Simulation summary

Q: What does r²SCAN give for an O atom (bonded to 3 Ga; 3.62 Å from the defect) at an O vacancy (charge 0; the missing O was bonded to 2 Ga and 1 Zn; nearest metals Ga at 1.3 Å, Zn at 1.8 Å, Ga at 2.4 Å, Ga at 2.9 Å and Zn at 3.5 Å) in a-Ga-Zn-O (cation ratio Ga:Zn = 5:1) (remark: not checked against measurements; a learned potential made the glass; with the core hole its sign may differ)?
A: The O 1s binding energy shift in the initial-state approximation, relative to the O mean in the pristine film is -0.33 eV and the O 1s binding energy shift in the initial-state approximation, relative to the same atom without the defect is 0.00 eV.

Q: What does r²SCAN give for an O atom (bonded to 2 Ga and 1 Zn; 3.72 Å from the defect) at interstitial H (charge +1; as a hydroxyl; nearest metals Ga at 2.4 Å, Zn at 2.6 Å, Ga at 2.7 Å, Zn at 2.9 Å and Ga at 3.1 Å) in amorphous Ga-Zn oxide (Ga:Zn = 1:1) (remark: not checked against measurements; a learned potential made the glass; without the cell's charged background, about 0.2 eV higher per unit of positive charge; with the core hole its sign may differ)?
A: The O 1s binding energy shift in the initial-state approximation, relative to the O mean in the pristine film is 0.09 eV and the O 1s binding energy shift in the initial-state approximation, relative to the same atom without the defect is 0.18 eV.

Q: What does r²SCAN give for an O atom (bonded to 2 In, 1 Ga and 1 Zn; 2.57 Å from the defect) at an O vacancy holding one H (charge -1; as H on metal; the missing O was bonded to 1 In, 1 Ga and 1 Zn; nearest metals Ga at 1.5 Å, In at 1.9 Å, Zn at 2.4 Å, Ga at 3.4 Å and Ga at 3.6 Å) in amorphous In-Ga-Zn-O (In:Ga:Zn = 2:1:1) (remark: not checked against measurements; a learned potential made the glass; it may ionize in a larger cell; metals trap two of the electrons, and in HSE06 such forms are almost never as stable as charge +1; without the cell's charged background, about 0.2 eV higher per unit of positive charge; with the core hole its sign may differ)?
A: The O 1s binding energy shift in the initial-state approximation, relative to the O mean in the pristine film is 0.20 eV and the O 1s binding energy shift in the initial-state approximation, relative to the same atom without the defect is -0.07 eV.

Q: What does r²SCAN give for an O atom (bonded to 1 Ga and 2 Zn; to 1 In, 1 Ga and 1 Zn without the defect; 2.83 Å from the defect) at interstitial H (charge -1; as a hydroxyl; nearest metals Zn at 2.3 Å, Zn at 2.4 Å, Ga at 2.6 Å, Zn at 2.8 Å and Ga at 3.1 Å) in amorphous In-Ga-Zn-O (In:Ga:Zn = 1:2:1) (remark: not checked against measurements; a learned potential made the glass; metals trap two of the electrons, and in HSE06 such forms are almost never as stable as charge +1; without the cell's charged background, about 0.2 eV higher per unit of positive charge; with the core hole its sign may differ)?
A: The O 1s binding energy shift in the initial-state approximation, relative to the O mean in the pristine film is -0.48 eV and the O 1s binding energy shift in the initial-state approximation, relative to the same atom without the defect is -0.38 eV.

Q: What does r²SCAN give for an O atom (bonded to 3 In and 1 Zn; 3.96 Å from the defect) at interstitial H (charge -1; as a hydroxyl; nearest metals Zn at 2.4 Å, Zn at 2.5 Å, In at 2.7 Å, In at 2.8 Å and In at 3.0 Å) in amorphous In-Zn oxide (In:Zn = 2:1) (remark: not checked against measurements; a learned potential made the glass; metals trap two of the electrons, and in HSE06 such forms are almost never as stable as charge +1; includes a lasting rearrangement of the glass; without the cell's charged background, about 0.2 eV higher per unit of positive charge; with the core hole its sign may differ)?
A: The O 1s binding energy shift in the initial-state approximation, relative to the O mean in the pristine film is -0.26 eV and the O 1s binding energy shift in the initial-state approximation, relative to the same atom without the defect is 0.06 eV.

Task: estimate the r²SCAN result for an O atom (bonded to 3 Ga; 2.81 Å from the defect) at interstitial H (charge -1; as a hydroxyl; nearest metals Zn at 2.4 Å, Zn at 2.5 Å, In at 2.6 Å, Ga at 2.9 Å and Ga at 3.3 Å) in amorphous In-Ga-Zn oxide (In:Ga:Zn = 2:3:1) (remark: not checked against measurements; a learned potential made the glass; metals trap two of the electrons, and in HSE06 such forms are almost never as stable as charge +1; includes a lasting rearrangement of the glass; without the cell's charged background, about 0.2 eV higher per unit of positive charge; with the core hole its sign may differ).
Answer: O 1s binding energy shift in the initial-state approximation, relative to the O mean in the pristine film 0.30 eV and O 1s binding energy shift in the initial-state approximation, relative to the same atom without the defect 0.01 eV

Q: What does r²SCAN give for an O atom (bonded to 2 In and 2 Zn; 3.05 Å from the defect) at an O vacancy holding two H (charge +2; as one H on metal and a hydroxyl; the missing O was bonded to 1 In, 1 Ga and 2 Zn; nearest metals Zn at 2.0 Å, Zn at 2.0 Å, In at 2.2 Å, Ga at 2.4 Å and Zn at 3.4 Å) in amorphous In-Ga-Zn-O (In:Ga:Zn = 1:1:2) (remark: not checked against measurements; a learned potential made the glass; without the cell's charged background, about 0.2 eV higher per unit of positive charge; with the core hole its sign may differ)?
A: The O 1s binding energy shift in the initial-state approximation, relative to the O mean in the pristine film is 0.27 eV and the O 1s binding energy shift in the initial-state approximation, relative to the same atom without the defect is 0.14 eV.

Task: estimate the r²SCAN result for an O atom (bonded to 1 In and 2 Ga; 3.55 Å from the defect) at an O vacancy (charge +2; the missing O was bonded to 2 In and 1 Ga; nearest metals In at 2.1 Å, In at 2.7 Å, Ga at 3.0 Å, Ga at 3.0 Å and Ga at 3.2 Å) in a-In-Ga-O (cation ratio In:Ga = 1:1) (remark: not checked against measurements; a learned potential made the glass; includes a lasting rearrangement of the glass; without the cell's charged background, about 0.2 eV higher per unit of positive charge; with the core hole its sign may differ).
Answer: O 1s binding energy shift in the initial-state approximation, relative to the O mean in the pristine film -0.26 eV and O 1s binding energy shift in the initial-state approximation, relative to the same atom without the defect -0.11 eV

Task: estimate the r²SCAN result for an O atom (bonded to 1 In and 2 Zn; 3.20 Å from the defect) at interstitial H (charge -1; as H on metal; nearest metals In at 1.8 Å, Zn at 2.6 Å, In at 3.1 Å, Zn at 3.1 Å and Zn at 3.1 Å) in a-In-Zn-O (cation ratio In:Zn = 1:1) (remark: not checked against measurements; a learned potential made the glass; usually not the lowest form at this charge; without the cell's charged background, about 0.2 eV higher per unit of positive charge; with the core hole its sign may differ).
Answer: O 1s binding energy shift in the initial-state approximation, relative to the O mean in the pristine film -0.72 eV and O 1s binding energy shift in the initial-state approximation, relative to the same atom without the defect -0.07 eV

Task: estimate the r²SCAN result for an O atom (bonded to 1 In and 2 Ga; 3.82 Å from the defect) at interstitial H (charge -1; as a hydroxyl; nearest metals Ga at 2.5 Å, In at 2.7 Å, Ga at 2.8 Å, Ga at 3.0 Å and In at 3.1 Å) in a-In-Ga-O (cation ratio In:Ga = 1:2) (remark: not checked against measurements; a learned potential made the glass; metals trap two of the electrons, and in HSE06 such forms are almost never as stable as charge +1; without the cell's charged background, about 0.2 eV higher per unit of positive charge; with the core hole its sign may differ).
Answer: O 1s binding energy shift in the initial-state approximation, relative to the O mean in the pristine film -0.30 eV and O 1s binding energy shift in the initial-state approximation, relative to the same atom without the defect -0.08 eV

Task: estimate the r²SCAN result for an O atom (bonded to 1 In, 1 Ga and 1 Zn; 3.66 Å from the defect) at interstitial H (charge +1; as a hydroxyl; nearest metals Zn at 2.4 Å, Zn at 2.4 Å, In at 2.5 Å, In at 2.6 Å and Ga at 2.7 Å) in amorphous In-Ga-Zn-O (In:Ga:Zn = 2:1:2) (remark: not checked against measurements; a learned potential made the glass; without the cell's charged background, about 0.2 eV higher per unit of positive charge; with the core hole its sign may differ).
Answer: O 1s binding energy shift in the initial-state approximation, relative to the O mean in the pristine film 0.01 eV and O 1s binding energy shift in the initial-state approximation, relative to the same atom without the defect 0.11 eV

Task: estimate the r²SCAN result for an O atom (bonded to 3 In and 1 Zn; 3.97 Å from the defect) at an O vacancy holding one H (charge +1; as H on metal; the missing O was bonded to 4 In; nearest metals In at 2.1 Å, In at 2.2 Å, In at 2.2 Å, In at 2.4 Å and In at 3.8 Å) in a-In-Zn-O (cation ratio In:Zn = 5:1) (remark: not checked against measurements; a learned potential made the glass; includes a lasting rearrangement of the glass; without the cell's charged background, about 0.2 eV higher per unit of positive charge; with the core hole its sign may differ).
Answer: O 1s binding energy shift in the initial-state approximation, relative to the O mean in the pristine film 0.21 eV and O 1s binding energy shift in the initial-state approximation, relative to the same atom without the defect 0.09 eV